DFT results

an O vacancy near the interface of amorphous Al2O3 on monolayer WSe2 (4.8 Å into the amorphous Al2O3 from interface 1, at a site bonded to 3 Al) was studied in HSE06+D3(BJ) (remark: one site in one model; a metastable level; this method missed its lab check), where its trap energy above the valence band of 1L WSe₂, +1/0 transition equals 0.48 eV, its depth of the (+1/0) trap level below the conduction band edge of monolayer WSe₂ equals 1.27 eV, its ε(+1/0) − E_VBM, a-Al₂O₃ equals 2.81 eV and its conduction band minimum of amorphous Al₂O₃ minus the (+1/0) charge transition level equals 2.63 eV.